Crystal, Case, Theory, Remark, O 1s BE shift (initial state only) vs. mean O BE of the defect-free film [eV], Initial-state ΔBE(O 1s) vs. the same atom without the defect [eV]
a-InGaZnO4 at a low density of 5.53 g/cm³, "O atom (bonded to 1 In, 1 Ga and 1 Zn; 2.84 Å from the defect) at an O vacancy holding one H (charge +1; as H on metal; the missing O was bonded to 3 In and 1 Ga; nearest metals Ga at 1.9 Å, In at 2.5 Å, In at 2.5 Å, In at 2.6 Å and Ga at 3.3 Å)", DFT (r2SCAN), "not checked against measurements; a learned potential made the glass; without the cell's charged background, about 0.2 eV higher per unit of positive charge; with the core hole its sign may differ", -0.20, 0.06
amorphous In-Ga-Zn oxide (In:Ga:Zn = 1:1:2), "O atom (bonded to 1 In, 1 Ga and 2 Zn; 3.31 Å from the defect) at interstitial H (charge -1; as H on metal; nearest metals In at 1.8 Å, In at 1.9 Å, Zn at 2.2 Å, Zn at 2.9 Å and Zn at 3.2 Å)", DFT (r2SCAN), "not checked against measurements; a learned potential made the glass; usually not the lowest form at this charge; includes a lasting rearrangement of the glass; without the cell's charged background, about 0.2 eV higher per unit of positive charge; with the core hole its sign may differ", 0.49, 0.11